Computed values

Crystal  Case  Method  pre-kick mean Hf-O bond length to the surface [Å]  Hf–Cl distance (bond to the surface, before recoil) [Å]  Initial Bader charge of the Hf recoil atom [e]  Average QTAIM charge of the Cl atoms directly bonded to it before the impulse [e]  Average QTAIM charge of the O atoms directly bonded to it before the impulse [e]
initially bare monoclinic HfO2(-111), then modified (O replaced by 2 Cl: 3.1 per nm²)  recoil ejection of Hf from the surface, kick along the outward normal to the Hf atom, which has 5 Hf-O and 1 Hf-Cl bonds to the surface and lies 2.63 Å below the highest atom, 1.31 nm² cell at 0 K  DFT (r2SCAN)  2.06  2.71  2.56  -0.70  -1.29